DFT results

At the DFT-HSE06 level, GaTi4Ge2SbO16 in #51 shows a calculated fundamental gap including spin–orbit effects of 1.41 eV.
According to DFT-r2SCAN, the hafnium titanium nitride Hf4TiN4 in #87 has a formation energy of -1.71 eV atom⁻¹.
According to DFT-HSE06, Zr2Ru4PbSn intermetallic in #123 has a calculated minimum direct band gap of 0.32 eV and a calculated fundamental gap including spin–orbit effects of 0.29 eV.
According to DFT-r2SCAN, a (01-11)-oriented surface of thorium manganese arsenide ThMnAs2 in #164 has an E_surf of 0.70 J/m².
Measurements on ZrN (Fm-3m) find a work function of 3.9 eV. According to r2SCAN, for its lowest face, rock-salt zirconium nitride has a γs of 1.59 J/m² and a work function Φ of 2.10 eV.
At the r2SCAN+rVV10 level, TaCu3Po4 in P-43m shows an elastic shear modulus of 21 GPa and an E-modulus of 53 GPa.
According to DFT-r2SCAN, a (1 0 0)-oriented surface of MgMo9Zn7Al18Ge in #1 has an E_surf of 1.48 J/m².
At the DFT-r2SCAN level, ReAuAlSi in P4/nmm shows a net magnetization of 0.00 μB per atom.
When SiO2 (amorphous) is measured, the mean surface energy is 0.26 J/m² (296 K, total surface energy, anhydrous, heat of solution). According to DFT-r2SCAN, the (001) surface of keatite (SiO2) in P43212 has an E_surf of 2.15 J/m².
At the DFT-HSE06 level, HgCdTa2O7 in Imma shows a net magnetization of 0.00 μB per atom.
According to DFT-r2SCAN, La3RuPt2In3 intermetallic in #62 has a net magnetization of 0.00 μB per atom.
At the DFT-r2SCAN level, a (0 0 1)-oriented surface of strontium calcium titanium oxide SrCaTiO4 in #129 shows an E_surf of 0.77 J/m².